Simulation summary

Within HSE06, CsK3Ac4Cl16 (cesium potassium actinium chloride) (R-3m, #166) is found to have an energy of mixing from KAcCl4 and CsAcCl4 in the Fd-3m structure of -0.216 meV/atom.
Within r2SCAN, InGaS3 (indium gallium sulfide) (Cc, #9) is found to have a formation energy of -0.8 eV/atom.